Simulation summary

| Formula | Space group | System | Theory | Remark | Result |
|---|---|---|---|---|---|
| elementary step HCOOH* → HCOO* + H* on F-covered Ru(0001) with 11.8 preadsorbed F atoms per nm² | - | 1.02 nm² cell | rev-vdW-DF2 | this method missed its lab check on clean surfaces' barriers | activation energy (E$_{a}$) relative to the adsorbed reactant state 1.71 eV; reverse barrier referenced to the products adsorbed separately 0.73 eV; transition-state energy relative to the gas-phase reactant 0.37 eV; ΔE$_{a}$,app (covered − clean), with gas-phase reference states 0.89 eV |
| intergranular diffusion of magnesium along the Σ3(111)[1$\bar{1}$0] symmetrical tilt boundary of bcc molybdenum | - | - | r²SCAN | this method missed its lab check | E$_{m}$(Mg_Mo–V_Mo) along [1$\bar{1}$0] 1.71 eV; E$_{m}$(Mg_Mo–V_Mo) along [11$\bar{2}$] 1.71 eV; E$_{m}$(Mg_i) along [1$\bar{1}$0], interstitial or interstitialcy 1.73 eV; E$_{m}$(Mg_i) along [11$\bar{2}$], interstitial or interstitialcy 1.73 eV |
| RhSi | Pnma | Na migration by the vacancy mechanism, on Si's site, paired with a vacancy of Si, axes b < a < c | optB86b-vdW on r2SCAN geometries | the same calculation in r2SCAN missed its lab check | activation energy for diffusion with a frozen-in vacancy concentration 0.65 eV |
| HfO$_{2}$/SiO$_{2}$/Si(001) | - | O atom (bonded to 3 Hf at 2.03 to 2.16 Å; 2.5 Å from the defect's centre; 3.4 Å into the amorphous HfO2 from the SiO2/HfO2 interface nearest the channel's upper face) at an O vacancy (charge 0; 2.7 Å into the amorphous HfO2 from the SiO2/HfO2 interface nearest the channel's upper face) in a stack | HSE06 ΔSCF | atoms' shifts narrowly missed their lab check; one small model of the interface | O 1s chemical shift relative to the same atom in the absence of the defect -0.01 eV |
| first transition state in the aqueous cleavage of the Sn-O bond of Sn(OH)3-OSn(OH)3 (a cluster model of SnO2) by NH2OH (by its O) | - | 3 further explicit waters, etchant at 1 mol/L, a path on which the metal first binds the new group; at this point: Sn-O forms and H transfer | B3LYP-D4/C-PCM | - | internuclear distance of the scissile Sn–O bond to the leaving group 2.099 Å; magnitude of the imaginary vibrational frequency 79 cm⁻¹; forming Sn–O bond distance 3.058 Å; forming bond–leaving group bond angle 74 degrees |
| hydroxylated α-Al2O3(0001), with 15.3 bridging OH per nm² | - | reaction O-H* + SiMe(OMe)3 → O-SiMe(OMe)2* + MeOH (first ligand exchange), 1.37 nm² cell | HSE06-D3(BJ)//r2SCAN+rVV10 | r2SCAN+rVV10 missed its lab check on barriers; the saddle may be that of another motion | transition-state energy above the adsorbed reactants 0.94 eV; transition state energy E$_{TS}$ referenced to the non-interacting reactants 0.00 eV; reverse energy barrier from the product state before desorption 1.15 eV; effective activation barrier E$_{eff}$ (maximum height of any state above any preceding state, desorption included) 0.94 eV |
| single Rh adatom at a close-packed step of Nb(110) | - | - | transition-state theory on RPBE with PBEsol's prefactor | the same calculation in r2SCAN+rVV10 missed its lab check on barriers; the slab's magnetism may be an artefact | terrace hopping rate per path at 25 °C 63000 s⁻¹; terrace hopping rate per path at 100 °C 1.9e+06 s⁻¹; terrace hopping rate per path at 250 °C 9.5e+07 s⁻¹; terrace hopping rate per path at 400 °C 8.2e+08 s⁻¹ |
| clean TiN(100) surface after addition of 8.4 O/nm² | - | recoil ejection of N from the surface, kick along the outward normal to the N atom, which has 3 N-Ti bonds to the surface and lies 2.26 Å below the highest atom, 0.71 nm² cell at 0 K, one trajectory after a recoil of 10.14 eV | r2SCAN molecular dynamics | - | net upward shift of the nitrogen atom 93.38 fs into the trajectory 3.52 Å; net upward shift of the nitrogen atom 118.64 fs into the trajectory 4.03 Å; net upward shift of the nitrogen atom 138.29 fs into the trajectory 4.54 Å; net upward shift of the nitrogen atom 157.94 fs into the trajectory 5.08 Å |